- TiRuCN (Amm2): DFT (PBEsol) E_f -0.4 eV atom⁻¹
- gold indium antimonide Au9InSb2 (P-3m1): DFT (PBEsol) E_f 0.0 eV atom⁻¹
- CaLi2OS (P4/mmm): BLYP E_f -2.1 eV atom⁻¹
- HgCd5Se2Te4 (C2): r2SCAN+D3(BJ)-ATM E_f -0.5 eV atom⁻¹
- alpha-V2Zn2O7 (C2/c): DFT-LDA (remark: doubtful: it includes the strain energy of another functional's geometry) E_f -2.3 eV atom⁻¹
- Sn3S2Se4 (P3m1): HSE06+D3(BJ) E_f -0.5 eV atom⁻¹
- Mg3RhGa2 (Immm): optB86b-vdW (remark: doubtful: it includes the strain energy of another functional's geometry) E_f -0.3 eV atom⁻¹
- Zn2OSe (I-42d): optB88-vdW (remark: doubtful: it includes the strain energy of another functional's geometry) E_f -1.1 eV atom⁻¹
- Cd3HgS2Se2 (R3m): AM05 (remark: doubtful: it includes the strain energy of another functional's geometry) E_f -0.3 eV atom⁻¹
- Ba2La2Ag2SeS5 (Cm): DFT (r2SCAN) E_f -1.9 eV atom⁻¹
- yttrium scandium gallium nitride YSc4GaN6 (P-3m1): PET-OMAD-S (machine-learned potential) E_f -1.7 eV atom⁻¹
- calcium tin zinc antimonide CaSnZnSb2 (Cmc21): DFT (PBEsol) E_f -0.4 eV atom⁻¹
- CaPt3Ga4 intermetallic (P4/mmm): DFT (r2SCAN) E_f -0.8 eV atom⁻¹
- ZrSi3CGe3 (Amm2): PET-OMAD-S (machine-learned potential) E_f 0.1 eV atom⁻¹
- Rh3Zn5 (Cmmm): hybrid DFT (HSE06) (remark: doubtful: it includes the strain energy of another functional's geometry) E_f -0.5 eV atom⁻¹
- Zr2Pt2GeSi (R3m): DFT-LDA (remark: doubtful: it includes the strain energy of another functional's geometry) E_f -1.0 eV atom⁻¹
- NbFe4 (I4/mmm): TM E_f 0.0 eV atom⁻¹
- francium barium fluoride FrBaF3 (R3c): r2SCAN+SOC E_f -3.6 eV atom⁻¹
- Al2In4NP5 (Pm): DFT (PBEsol) E_f -0.2 eV atom⁻¹
- tetragonal zircon VBiO4: revTPSS (remark: doubtful: it includes the strain energy of another functional's geometry) E_f -1.9 eV atom⁻¹
- Zr2SiGeO8 (I-4m2): LAK (remark: doubtful: it includes the strain energy of another functional's geometry) E_f -3.2 eV atom⁻¹
- Al5P2As2Sb (I-4m2): DFT-LDA (remark: doubtful: it includes the strain energy of another functional's geometry) E_f -0.4 eV atom⁻¹
- Cd4SO3 (P-43m): DFT (r2SCAN) E_f -1.0 eV atom⁻¹
- TaCu5 intermetallic (P-62m): DFT (PBEsol) E_f 0.1 eV atom⁻¹